Calculated properties

At the PBEsol level, Be<sub>3</sub>LaYAs<sub>4</sub> (P-6m2, No. 187) shows a bulk modulus of 65 GPa. According to PBEsol, a (1 0 0)-oriented surface of PtIrGeSi (Pmn2<sub>1</sub>, No. 31) (7.2 Å thick film) has a DOS near E<sub>F</sub> (about ±0.2 eV) of 0.483 states/eV per atom. According to r²SCAN, a neutral Ni<sub>i</sub> center in Mg<sub>3</sub>Ni<sub>20</sub>B<sub>6</sub> (Fm-3m, No. 225) (29-atom host supercell, chemical potentials taken from the elemental phases) (remark: doubtful: it includes the strain energy of another functional's geometry) has a formation enthalpy of 2.5 eV. According to PBE, potassium pentafluoroaluminate (P4/mmm, No. 123) has a bulk modulus of 33 GPa. At the PBEsol0 level, ordered AlP<sub>0.5</sub>As<sub>0.5</sub> (Cm, No. 8) shows a calculated widest band gap in the vicinity of the Fermi level of 2.678 eV and a calculated energy of the lowest unoccupied state relative to the highest occupied state of 2.678 eV. According to PBE, the (010) surface of Sr2CuO3 (Immm) (3.9 Å film) (remark: doubtful: it includes the strain energy of another functional's geometry) has a surface energy of 0.9 J m-2. According to PBE+D3(BJ), Mo<sub>2</sub>SSe<sub>2</sub>Te (P3m1, No. 156) has a cell parameter a of 3.294 Å and a lattice parameter c of 25.57 Å. According to PBEsol0, Na<sub>3</sub>S<sub>2</sub>O (P3, No. 143) has a calculated bandgap of 3.0 eV. At the LDA level, In2SiGeO7 (Cm) (remark: doubtful) shows a hole effective mass m<sub>h</sub>* harmonically averaged over directions of 2.109 m0. At the PBE level, TiSiC<sub>2</sub> (P3m1, No. 156) shows a cell parameter a of 3.249 Å, a lattice parameter c of 5.158 Å, a ρ<sub>calc</sub> of 3.521 g/cm^3, an average nearest-neighbor distance of 1.926 Å and an average nearest-neighbor distance around Ti (CN = 4) of 2.016 Å. According to LDA, cadmium oxide (P4<sub>2</sub>/mmc, No. 131) has a calculated bandgap of 0.0 eV. Measurements on CdO (Fm-3m) find an optical gap of 2.5 eV. According to TPSS, a (10-10)-oriented surface of Mg<sub>2</sub>ZnO<sub>3</sub> (P-3m1, No. 164) (10.4 Å thick film) (remark: doubtful: it includes the strain energy of another functional's geometry) has a surface energy of 2.7 J m-2. According to HSE06, a free-standing 2D crystal of BiSbSe<sub>3</sub> (R3m, No. 160) (3 monolayers) has a calculated bandgap of 0.5 eV. According to LDA, MoVS<sub>3</sub>Se (P3m1, No. 156) has a DOS near E<sub>F</sub> (about ±0.4 eV) of 0.404 states/eV per atom, a near-E<sub>F</sub> spin polarization of -9.03 % and a largest on-site spin moment of 0.389 Bohr magnetons. At the MACE-MPA-0 (machine-learned potential) level, ordered Sn<sub>0.25</sub>Si<sub>0.75</sub> (C2/m, No. 12) shows a formation energy per atom of 0.1 eV atom⁻¹. At the r²SCAN level, an In<sub>Ge</sub> center (site 2 of 2) in ordered Ge<sub>2.5</sub>Si<sub>0.5</sub>N<sub>4</sub> (I-4, No. 82) (on 1 of 10 sublattice sites) shows a net spin magnetic moment per cell of 1 Bohr magnetons. According to RPBE, a neutral In<sub>Y</sub> center in YIn<sub>2</sub>AlO<sub>6</sub> (R3, No. 146) (40-atom host supercell, chemical potentials taken from the elemental phases) (remark: doubtful: it includes the strain energy of another functional's geometry) has a formation enthalpy of 4.9 eV. According to PBE, a (0001)-oriented surface of AgCu<sub>3</sub>O<sub>2</sub> (R-3m, No. 166) (9.4 Å thick film) has a conduction band minimum below the vacuum level of 4.4 eV. At the r2SCAN+D3(BJ) level, an As<sub>Se</sub> center in beta-indium monoselenide (P6<sub>3</sub>/mmc, No. 194) (on 1 of 16 sublattice sites) shows an energy of substitution of 1.8 eV. According to r2SCAN+rVV10, the (001) surface of Al2Cu (C2/m) (9.0 Å film) has a DOS near E<sub>F</sub> (about ±0.2 eV) of 0.325 states/eV per atom. According to PBE+D3(BJ), TiSnSe4 (P-3m1) has a cell parameter a of 3.680 Å and a lattice parameter c of 11.82 Å. At the PBE+D3 level, a P<sub>C</sub> center (site 1 of 3) in ordered Sn<sub>0.2</sub>Si<sub>0.8</sub>C (I-4m2, No. 119) (on 1 of 25 sublattice sites) (remark: doubtful: it includes the strain energy of another functional's geometry) shows an energy of substitution of 1.4 eV. At the PBE level, the (11-20) surface of 2H-SiC (P63mc) (4.6 Å film, hydrogen-capped) shows a surface energy γ relative to the bulk crystal and gas-phase H<sub>2</sub> of -0.035 J m-2. At the r2SCAN+rVV10 level, a Fe<sub>Nb</sub> center in NbMoSe<sub>3</sub>Te (P3m1, No. 156) (on 1 of 4 sublattice sites) shows a DOS near E<sub>F</sub> (about ±0.4 eV) of 0.236 states/eV per atom.